r2SCAN+rVV10 gives FrHgSbTe3 in P21/m an electric field gradient Vzz at Fr of -8.11 ×10²¹ V/m², an asymmetry parameter of the electric field gradient at Fr of 0.51, an electric field gradient Vzz at Sb of -9.31 ×10²¹ V/m², an asymmetry parameter of the electric field gradient at Sb of 0.16, an absolute value of eQV_zz/h at the antimony nucleus of 122 MHz and a Sb NQR frequency ν_NQR (highest line) of 36.5 MHz.
r2SCAN gives sulvanite copper niobium sulfide in P-43m an electric field gradient Vzz at Cu of -1.33 ×10²¹ V/m², an asymmetry parameter of the electric field gradient at Cu of 0.00, an absolute value of eQV_zz/h at the copper nucleus of 7.07 MHz, a Cu NQR frequency ν_NQR (highest line) of 3.54 MHz, an electric field gradient Vzz at Nb of 0.00 ×10²¹ V/m² and an electric field gradient Vzz at S of -4.20 ×10²¹ V/m².
r2SCAN+rVV10 predicts that RbNaCdSe2 in P3m1 has an electric field gradient Vzz at Rb of -2.63 ×10²¹ V/m², an asymmetry parameter of the electric field gradient at Rb of 0.00, an absolute value of eQV_zz/h at the rubidium nucleus of 8.48 MHz, a Rb NQR frequency ν_NQR (highest line) of 4.24 MHz, an electric field gradient Vzz at Na of 1.02 ×10²¹ V/m² and an asymmetry parameter of the electric field gradient at Na of 0.00.
r2SCAN+U gives NaV(HPO4)2 in C2/c an electric field gradient Vzz at P of 2.38 ×10²¹ V/m² and an asymmetry parameter of the electric field gradient at P of 0.60.
r2SCAN gives Sr3Pt4Ge2 in C2/m an electric field gradient Vzz at Ge of 7.53 ×10²¹ V/m², an asymmetry parameter of the electric field gradient at Ge of 0.10, an absolute value of eQV_zz/h at the germanium nucleus of 35.7 MHz and a Ge NQR frequency ν_NQR (highest line) of 5.95 MHz.
r2SCAN gives rubidium selenate in Pnma an electric field gradient Vzz at Se of -0.78 ×10²¹ V/m² and an asymmetry parameter of the electric field gradient at Se of 0.69.
r2SCAN gives Mg3RhPd2Ga3 in P-62m an electric field gradient Vzz at Mg of -0.63 ×10²¹ V/m², an asymmetry parameter of the electric field gradient at Mg of 0.41, an absolute value of eQV_zz/h at the magnesium nucleus of 3.05 MHz, a Mg NQR frequency ν_NQR (highest line) of 0.889 MHz, an electric field gradient Vzz at Rh of 4.61 ×10²¹ V/m² and an asymmetry parameter of the electric field gradient at Rh of 0.00.
r2SCAN+rVV10 predicts that Sr8As3PBr4 in R-3m has an electric field gradient Vzz at As of 4.24 ×10²¹ V/m², an asymmetry parameter of the electric field gradient at As of 0.15, an absolute value of eQV_zz/h at the arsenic nucleus of 31.9 MHz, an As NQR frequency ν_NQR (highest line) of 16.0 MHz, an electric field gradient Vzz at P of 1.79 ×10²¹ V/m² and an asymmetry parameter of the electric field gradient at P of 0.00.
r2SCAN predicts that La3AlGe in Fmmm has an electric field gradient Vzz at Al of -0.31 ×10²¹ V/m², an asymmetry parameter of the electric field gradient at Al of 0.05, an absolute value of eQV_zz/h at the aluminum nucleus of 1.09 MHz, an Al NQR frequency ν_NQR (highest line) of 0.325 MHz, an electric field gradient Vzz at Ge of 8.89 ×10²¹ V/m² and an asymmetry parameter of the electric field gradient at Ge of 0.17.
r2SCAN+U predicts that Ba2NdMoO6 in C2/m has an electric field gradient Vzz at Ba of -5.98 ×10²¹ V/m², an asymmetry parameter of the electric field gradient at Ba of 0.85, an absolute value of eQV_zz/h at the barium nucleus of 34.1 MHz, a Ba NQR frequency ν_NQR (highest line) of 19.0 MHz, an electric field gradient Vzz at Mo of 7.09 ×10²¹ V/m² and an asymmetry parameter of the electric field gradient at Mo of 0.18.
r2SCAN gives Ir2Cu2Zn5 in P-1 an electric field gradient Vzz at Cu of -4.42 ×10²¹ V/m², an asymmetry parameter of the electric field gradient at Cu of 0.42, an absolute value of eQV_zz/h at the copper nucleus of 23.5 MHz and a Cu NQR frequency ν_NQR (highest line) of 12.1 MHz.
r2SCAN+U predicts that NbVO4 in P21/c has an electric field gradient Vzz at Nb of -4.38 ×10²¹ V/m², an asymmetry parameter of the electric field gradient at Nb of 0.40, an absolute value of eQV_zz/h at the niobium nucleus of 33.9 MHz, a Nb NQR frequency ν_NQR (highest line) of 5.58 MHz, an electric field gradient Vzz at V of -6.35 ×10²¹ V/m² and an asymmetry parameter of the electric field gradient at V of 0.96.
r2SCAN gives CeNi5In in P63/mmc an electric field gradient Vzz at In of -3.71 ×10²¹ V/m², an asymmetry parameter of the electric field gradient at In of 0.00, an absolute value of eQV_zz/h at the indium nucleus of 69.3 MHz and an In NQR frequency ν_NQR (highest line) of 11.5 MHz.
r2SCAN gives Nb2Ni3Pt4 in C2/m an electric field gradient Vzz at Nb of 4.28 ×10²¹ V/m², an asymmetry parameter of the electric field gradient at Nb of 0.55, an absolute value of eQV_zz/h at the niobium nucleus of 33.1 MHz and a Nb NQR frequency ν_NQR (highest line) of 5.39 MHz.
r2SCAN predicts that BaSrMg2In2 in P-3m1 has an electric field gradient Vzz at Ba of -3.20 ×10²¹ V/m², an asymmetry parameter of the electric field gradient at Ba of 0.00, an absolute value of eQV_zz/h at the barium nucleus of 18.3 MHz, a Ba NQR frequency ν_NQR (highest line) of 9.13 MHz, an electric field gradient Vzz at Sr of 1.89 ×10²¹ V/m² and an asymmetry parameter of the electric field gradient at Sr of 0.00.
r2SCAN predicts that thallium aluminum molybdate in P-3m1 has an electric field gradient Vzz at Mo of 2.35 ×10²¹ V/m², an asymmetry parameter of the electric field gradient at Mo of 0.00, an absolute value of eQV_zz/h at the molybdenum nucleus of 1.25 MHz and a Mo NQR frequency ν_NQR (highest line) of 0.375 MHz.
r2SCAN gives Tl2SrP2O6 in C2/m an electric field gradient Vzz at P of -0.91 ×10²¹ V/m² and an asymmetry parameter of the electric field gradient at P of 0.49.
r2SCAN predicts that SrSiTeO6 in P-31c has an electric field gradient Vzz at Sr of -7.21 ×10²¹ V/m², an asymmetry parameter of the electric field gradient at Sr of 0.00, an absolute value of eQV_zz/h at the strontium nucleus of 53.2 MHz, a Sr NQR frequency ν_NQR (highest line) of 8.86 MHz, an electric field gradient Vzz at Si of 0.147 ×10²¹ V/m² and an asymmetry parameter of the electric field gradient at Si of 0.00.
r2SCAN predicts that SrAg2VS4 in I222 has an electric field gradient Vzz at V of 2.49 ×10²¹ V/m², an asymmetry parameter of the electric field gradient at V of 0.29, an absolute value of eQV_zz/h at the vanadium nucleus of 3.12 MHz, a V NQR frequency ν_NQR (highest line) of 0.664 MHz, an electric field gradient Vzz at S of 5.16 ×10²¹ V/m² and an asymmetry parameter of the electric field gradient at S of 0.49.
r2SCAN+rVV10 predicts that RbAuPuTe3 in Cmcm has an electric field gradient Vzz at Rb of 0.83 ×10²¹ V/m², an asymmetry parameter of the electric field gradient at Rb of 0.55, an absolute value of eQV_zz/h at the rubidium nucleus of 2.68 MHz and a Rb NQR frequency ν_NQR (highest line) of 1.40 MHz.
r2SCAN gives Ta2WGa2 in P4/mbm an electric field gradient Vzz at Ga of -2.50 ×10²¹ V/m², an asymmetry parameter of the electric field gradient at Ga of 0.32, an absolute value of eQV_zz/h at the gallium nucleus of 10.3 MHz and a Ga NQR frequency ν_NQR (highest line) of 5.25 MHz.
r2SCAN+U predicts that La2CuIrO6 in C2/m has an electric field gradient Vzz at La of 13.0 ×10²¹ V/m², an asymmetry parameter of the electric field gradient at La of 0.74, an absolute value of eQV_zz/h at the lanthanum nucleus of 64.8 MHz, a La NQR frequency ν_NQR (highest line) of 13.1 MHz, an electric field gradient Vzz at Cu of -15.5 ×10²¹ V/m² and an asymmetry parameter of the electric field gradient at Cu of 0.07.
r2SCAN+rVV10 gives Rb3NaTe2 in Ibam an electric field gradient Vzz at Na of 0.23 ×10²¹ V/m², an asymmetry parameter of the electric field gradient at Na of 0.75, an absolute value of eQV_zz/h at the sodium nucleus of 0.585 MHz, a Na NQR frequency ν_NQR (highest line) of 0.318 MHz, an electric field gradient Vzz at Te of 6.68 ×10²¹ V/m² and an asymmetry parameter of the electric field gradient at Te of 0.65.
r2SCAN gives CrMnZn2 in Pm an electric field gradient Vzz at Cr of -0.66 ×10²¹ V/m², an asymmetry parameter of the electric field gradient at Cr of 0.51, an absolute value of eQV_zz/h at the chromium nucleus of 2.41 MHz, a Cr NQR frequency ν_NQR (highest line) of 1.25 MHz, an electric field gradient Vzz at Mn of -1.73 ×10²¹ V/m² and an asymmetry parameter of the electric field gradient at Mn of 0.29.
r2SCAN+rVV10 predicts that In6SnBi2 in C2/m has an electric field gradient Vzz at Sn of -13.7 ×10²¹ V/m², an asymmetry parameter of the electric field gradient at Sn of 0.84, an electric field gradient Vzz at Bi of 18.9 ×10²¹ V/m², an asymmetry parameter of the electric field gradient at Bi of 0.44, an absolute value of eQV_zz/h at the bismuth nucleus of 193 MHz and a Bi NQR frequency ν_NQR (highest line) of 31.7 MHz.
r2SCAN gives Zn2O(SO4) in C2/m an electric field gradient Vzz at S of -0.97 ×10²¹ V/m², an asymmetry parameter of the electric field gradient at S of 0.50, an absolute value of eQV_zz/h at the sulfur nucleus of 1.62 MHz and a S NQR frequency ν_NQR (highest line) of 0.844 MHz.
r2SCAN predicts that Sc2B3C2 in Cmmm has an electric field gradient Vzz at Sc of 3.00 ×10²¹ V/m², an asymmetry parameter of the electric field gradient at Sc of 0.01, an absolute value of eQV_zz/h at the scandium nucleus of 16.0 MHz, a Sc NQR frequency ν_NQR (highest line) of 3.42 MHz, an electric field gradient Vzz at C of -0.85 ×10²¹ V/m² and an asymmetry parameter of the electric field gradient at C of 0.76.
r2SCAN+rVV10 gives C5H9N2O8Y in C2221 an electric field gradient Vzz at N of -5.05 ×10²¹ V/m², an asymmetry parameter of the electric field gradient at N of 0.48, an absolute value of eQV_zz/h at the nitrogen nucleus of 2.50 MHz, a N NQR frequency ν_NQR (highest line) of 2.17 MHz, an electric field gradient Vzz at Y of 4.25 ×10²¹ V/m² and an asymmetry parameter of the electric field gradient at Y of 0.76.
r2SCAN predicts that La2HfN2Te2 in I4/mmm has an electric field gradient Vzz at La of 8.06 ×10²¹ V/m², an asymmetry parameter of the electric field gradient at La of 0.00, an absolute value of eQV_zz/h at the lanthanum nucleus of 40.1 MHz, a La NQR frequency ν_NQR (highest line) of 8.60 MHz, an electric field gradient Vzz at Hf of 64.9 ×10²¹ V/m² and an asymmetry parameter of the electric field gradient at Hf of 0.00.
r2SCAN gives Sc8CN3S4 in R-3m an electric field gradient Vzz at C of 0.18 ×10²¹ V/m², an asymmetry parameter of the electric field gradient at C of 0.00, an electric field gradient Vzz at N of 0.23 ×10²¹ V/m², an asymmetry parameter of the electric field gradient at N of 0.71, an absolute value of eQV_zz/h at the nitrogen nucleus of 0.113 MHz and a N NQR frequency ν_NQR (highest line) of 0.105 MHz.
r2SCAN gives BaNiCuSi in P63mc an electric field gradient Vzz at Si of 3.80 ×10²¹ V/m² and an asymmetry parameter of the electric field gradient at Si of 0.00.
r2SCAN+rVV10 predicts that Cd2TeS in R3m has an electric field gradient Vzz at Te of 10.8 ×10²¹ V/m², an asymmetry parameter of the electric field gradient at Te of 0.00, an electric field gradient Vzz at S of -2.12 ×10²¹ V/m², an asymmetry parameter of the electric field gradient at S of 0.00, an absolute value of eQV_zz/h at the sulfur nucleus of 3.55 MHz and a S NQR frequency ν_NQR (highest line) of 1.78 MHz.